According to OFR2, Ti3Au in I4/mmm (remark: doubtful) has a mean Fermi velocity of 1.835 10⁵ m/s.
According to TPSS, ordered Ba0.75Ca0.25 in P4/mmm (remark: doubtful) has a mean Fermi velocity of 1.948 10⁵ m/s.
According to MVS, L12-ordered CoPd3 (remark: doubtful) has a mean Fermi velocity of 2.213 10⁵ m/s.
At the GGA-PBEsol level, Nb3Pd in P4/mmm shows a mean Fermi velocity of 3.722 10⁵ m/s, a Drude plasma energy (mean over directions) of 5.583 eV, a Drude plasma energy (in the basal plane) of 5.622 eV, a Drude plasma energy (along c) of 5.505 eV, a resistivity times mean free path, ρλ (mean over directions) of 7.878 10⁻¹⁶ Ω m² and a resistivity times mean free path, ρλ (in the basal plane) of 7.893 10⁻¹⁶ Ω m².
At the DFT-LDA level, 1T-silicon ditelluride (+1% uniaxial deformation along [11-20]) shows a mean Fermi velocity of 5.206 10⁵ m/s.
According to mBEEF, WRu2Cu in P4/mmm (using the WPt2Cu cell parameters) (remark: doubtful) has a mean Fermi velocity of 3.671 10⁵ m/s.
According to optB88-vdW, RhSn in P63/mmc (remark: doubtful) has a mean Fermi velocity of 7.491 10⁵ m/s.
According to r²SCAN, AlPt in P4/mmm (remark: doubtful) has a mean Fermi velocity of 10.07 10⁵ m/s.
At the r²SCAN level, Pd3Ag in Pm-3m (-2.25% biaxial strain in the (001) plane, other dimensions held) (remark: doubtful) shows a mean Fermi velocity of 3.259 10⁵ m/s.
According to HSE, CaCu2Sn in R-3m (remark: doubtful) has a mean Fermi velocity of 9.560 10⁵ m/s.
At the GGA-PBEsol level, Mg3Ca in Pm-3m (remark: doubtful) shows a mean Fermi velocity of 7.207 10⁵ m/s.
At the r²SCAN level, LiAgCu in Imm2 (remark: doubtful) shows a mean Fermi velocity of 9.629 10⁵ m/s.
At the r²SCAN level, AuInSn2 in P4mm (remark: doubtful) shows a mean Fermi velocity of 9.000 10⁵ m/s.
At the HSE level, CaSn2Bi in P4/mmm (remark: doubtful) shows a mean Fermi velocity of 7.024 10⁵ m/s.
According to SCAN, MoCu in P21/m (on the lattice of MoAg) (remark: doubtful) has a mean Fermi velocity of 4.476 10⁵ m/s.
At the MS-B86bl level, MgScSn2 in P4/mmm (remark: doubtful) shows a mean Fermi velocity of 6.391 10⁵ m/s.
According to r²SCAN, Y2NiZn in P4/mmm (remark: doubtful) has a mean Fermi velocity of 4.369 10⁵ m/s.
At the optB88-vdW level, ZrInSi2 in P4/mmm (using the ZrInAl2 cell parameters) (remark: doubtful) shows a mean Fermi velocity of 6.312 10⁵ m/s.
According to GGA-PBEsol, MgLa in P4/nmm (remark: doubtful) has a mean Fermi velocity of 3.668 10⁵ m/s.
At the HSE level, Ag3Al in Pmm2 (using the Ag3In cell parameters) (remark: doubtful: the cells may differ in a second way, such as a distortion that only some of them made, so their differences needn't come from the stated change) shows a mean Fermi velocity of 9.648 10⁵ m/s.
According to r²SCAN+SOC, HfSi (hafnium monosilicide) in Cmcm (remark: doubtful) has a mean Fermi velocity of 5.070 10⁵ m/s.
At the TM level, Mg2PtZn in P4/mmm (remark: doubtful) shows a mean Fermi velocity of 10.35 10⁵ m/s.
According to WC, In (indium metal) in R-3m (remark: doubtful) has a mean Fermi velocity of 11.22 10⁵ m/s.
At the GGA-PBEsol level, L12 CrPt3 in Pm-3m ((001) plane strained biaxially by +1.5%, remaining dimensions unchanged) (remark: doubtful) shows a mean Fermi velocity of 2.867 10⁵ m/s.